We ran r2SCAN meta-GGA on hexagonal LaCl3 (P63/m) and found that its total magnetic moment per atom is 0.00 μB per atom.